{"compound": "gaseous SiMe3(OiPr)", "method": "PBE0-D3(BJ)", "shortest Si–C bond distance between the central atom and a ligand [Å]": 1.861, "upper end of the range of central Si to ligand C distances [Å]": 1.871, "interatomic distance between the central silicon atom and the oxygen atom of the ligand [Å]": 1.653, "partial charge on the central Si from IAO population analysis [e]": 1.39, "QTAIM atomic charge q(Si) at the central atom [e]": 2.97}
{"compound": "Zr", "space_group": "P63/mmc, #194", "system": "1/3[2-1-10](0001) slip", "method": "RPBE on r2SCAN geometries", "remark": "not checked against measurements", "unstable stacking fault energy γ_usf with relaxation only normal to the slip plane [mJ/m²]": 453}
{"compound": "the gas-phase dissociative ionization e⁻ + GeF2Br2 → GeFBr2⁺ + F + 2 e⁻", "method": "ωB97M-V//ωB97X-D3(BJ)", "remark": "not checked against measurements", "minimum energy thermochemically required for the reaction at 0 K [eV]": 13.59}
{"compound": "bare β-Mo2N(001)", "system": "surface Mo atom (bonded to 3 N; 0.3 Å below the surface's top heavy atom; one of 8 alike)", "method": "r2SCAN ΔSCF on r2SCAN+rVV10 geometries", "remark": "its lab check passed, but had no case like this; its calibration, in a metal, may not carry over", "Mo 3d5/2 core-electron binding energy (CEBE) from EF on a scale anchored to one measured line [eV]": 228.24}
{"compound": "clean (100) surface of Si0.5Ge0.5 with p(2×2) ordering of buckled dimers", "system": "reaction SiH4 → SiH3* + H*, 1.22 nm² surface unit cell, gas-phase pressure of 10 Pa", "method": "transition-state theory on optB88-vdW//r2SCAN+rVV10", "remark": "r2SCAN+rVV10 missed its lab check on sticking probabilities; a lower path may exist; one random arrangement of the alloy", "Arrhenius activation energy of the reaction from the adsorbed state at 250 °C [eV]": 0.50, "log10 of the surface reaction rate constant relative to the adsorbed state, k in s⁻¹, T = 250 °C": 7.3, "log kb (base 10, backward reaction, s⁻¹) at 250 °C": -4.4, "log10 of the probability of reaction per gas-surface collision at 250 °C": -4.7}
{"compound": "gas-phase dissociative ionization e⁻ + Sn(OH)(OiPr) → Sn(OH) + OiPr⁺ (rearranged) + 2 e⁻", "method": "r2SCAN-D4//ωB97X-D3(BJ)", "remark": "not checked against measurements", "minimum energy thermochemically required for the reaction at 0 K [eV]": 9.15}
{"compound": "peracetic acid-mediated oxidation of the Si–H bond of Si(GeH3)(SiH3)(OH)-H (a molecular model of SiGe) in water", "system": "extra explicit H2O: 3, etchant: 1 mol/L, path: alternative to lowest found, mechanism: multistep oxidation", "method": "ωB97M-V/SMD//B3LYP-D4", "remark": "this method missed its lab check", "ΔG‡(25 °C, largest rise from reactants or any earlier minimum) [kJ/mol]": 104.2}
{"compound": "NiSi", "space_group": "Pnma", "system": "Si on Ni's site", "method": "r2SCAN + dilute-defect thermodynamics with r2SCAN vibrations", "remark": "not checked against measurements", "log10 of the equilibrium defect site fraction (per lattice site) at 400 °C, on-stoichiometry": -15.3, "log10 ceq (per lattice site) at 400 °C, Ni-rich by 0.2 at.%": -26.1, "log10 ceq (per lattice site) at 400 °C, Si-rich by 0.2 at.%": -2.9}